Computed values

compound & symmetry & case & theory & remark & [E(slab + n Cl) − E(slab) − (n/2) E(Cl2)]/n without ZPE [eV] \\
\hline
cobalt disilicide (CoSi2) & No. 225 & freestanding 1.13 nm (110) film, 6 layers of atoms, upper face decorated with ordered chlorine adatoms at an areal density of 5 nm⁻² & DFT (r2SCAN) & not checked against measurements & -1.99 \\